{"compound": "clean m-HfO2(001)", "system": "intact adsorbed SiMe3(NHSiMe3), adsorption density 0.95 nm⁻²", "method": "r2SCAN on r2SCAN+rVV10 geometries", "remark": "the surface is metastable, as it has a lower form; at best metastable, as a reacted form is lower; a bond of the surface opens", "adsorbate-induced vacuum level shift relative to the adsorbate-free surface [eV]": -0.71}
{"compound": "layered hexagonal ZnO alloyed with Ca (25% of the cation sublattice), flat layers imposed", "system": "epitaxially strained to the (0001) plane of the wurtzite phase at -3% biaxial strain, single Zn36Ca12O48 SQS", "method": "DFT-LDA", "remark": "not checked against measurements", "relative energy with respect to the wurtzite film [meV per formula unit]": 284.4}